Calculated properties

HSE06 gives the EuHg3 (0001) surface (space group P63/mmc, hexagonal) (film 7.6 angstroms in thickness) (remark: not the ground state) a calculated band gap of 0.00 eV.

HISS predicts that the (100) surface of In2PAs (space group Pmn21) (6.3 Å film) has a calculated band gap of 1.32 eV.

N12-SX predicts that niobium trialuminide (space group Pm-3m, cubic) has a calculated band gap of 0.00 eV. Measurements on NbAl3 (phase not stated) find a band gap of 0 eV (metallic, no gap).

PBEsol gives Zn2AlGa3Se8 (space group R-3m, rhombohedral) a calculated band gap of 0.48 eV.

HSE06 gives the (010) surface of Ti3Ir (space group Immm) (6.6 Å film) a calculated band gap of 0.00 eV. In the lab, bulk Ti3Ir (A15, Pm-3n) shows a band gap of 0 eV (a metal, no gap).

GW (G0W0 from r2SCAN) predicts that Hf3Zr3S2Se10 (space group Cm) has a calculated band gap of 1.29 eV.

rev-vdW-DF2 gives the (110) surface of Ti2GeSi3 (space group Pmm2) (9.0 Å film) a calculated band gap of 0.00 eV.

r²SCAN predicts that Sr3In2Sn2 (space group Immm, orthorhombic) has a calculated band gap of 0.00 eV.

WC gives HfZrMoZn (space group P4mm, tetragonal) a calculated band gap of 0.00 eV.

HSE06 gives the (100) surface of Co2B (space group I4/mcm) (4.9 Å film) a calculated band gap of 0.00 eV. Experiment gives bulk Co2B (I4/mcm) a band gap of 0 eV (a metal, no gap).

evGW0@r2SCAN predicts that InGa3As4 (space group Amm2) has a calculated band gap of 1.00 eV. Experimentally, In0.25Ga0.75As (alloy, F-43m) has a band gap of 1.18 eV (film, strained on GaAs, optical measurement).

PBEsol predicts that the dihafnium nitride (10-10) surface (space group P-3m1, trigonal) (film 11.1 angstroms in thickness) has a calculated band gap of 0.00 eV.